Task: estimate the r²SCAN+rVV10 result for P$\bar{4}$m2 Ga$_{2}$AsP(112) [zincblende (110)] with a F$\bar{4}$3m GaP(110) overlayer, coincidence cell 2.
Answer: work of separation (WoS) 1.99 J m⁻², smallest atom-to-atom distance between the two slabs 2.36 Å and interface dipole energy 0.03 eV

As measured, Ga on SiO2 has a work of adhesion of 0.261 J/m² (303 K, liquid metal, in ultrahigh vacuum, sessile drop).
Task: estimate the r²SCAN+rVV10 result for the Ga(010)–quartz-structured SiO$_{2}$(0001) interface (remark: this method failed a lab check: a work of adhesion's change between two substrates).
Answer: work of separation (WoS) 0.23 J m⁻², work of adhesion (capped at twice the metal surface energy) 0.23 J m⁻² and contact angle θ 146 deg